When ordered CsSnCl2.5I0.5 in Amm2 (-2% (001) biaxial strain) is calculated with DFT-PBEsol (remark: without LO-TO splitting), the highest-frequency Γ mode without LO–TO splitting is 225 cm^-1.